DFT results

SiH$_2$Cl$_2$* → SiH$_2$Cl* + Cl* on Si-terminated C54-TiSi$_2$(111) (8.8 preadsorbed Si/nm²), supercell area of 1.36 nm²
functional: rev-vdW-DF2
d(Cl–Si) at the transition state for the bond being cleaved: 2.38 Å
ν‡ (magnitude of the imaginary frequency, fixed slab): 202 cm⁻¹
net adsorbate charge at the transition state from Bader analysis: -0.18 e
E$_{ZPE}$(TS) − E$_{ZPE}$(IS): -0.03 eV

loss of one Cl atom from adsorbed SiCl$_2$I$_2$ to the surface, forming SiClI$_2$* and Cl*, on Si-terminated CoSi$_2$(111)
functional: rev-vdW-DF2
d(Cl–Si) at the transition state for the bond being cleaved: 2.61 Å
ν‡ (magnitude of the imaginary frequency, fixed slab): 117 cm⁻¹
net adsorbate charge at the transition state from Bader analysis: -0.55 e
E$_{ZPE}$(TS) − E$_{ZPE}$(IS): -0.05 eV